According to DFT (r2SCAN), Ba2HfTiRh2P4 (space group C222) has a min. optical phonon freq. at Γ (imag. as negative) of 73.73 1/cm.